First-principles data

Sr3Zn2In4P6 (R-3m); r2SCAN; effective mass of electrons 0.23 m₀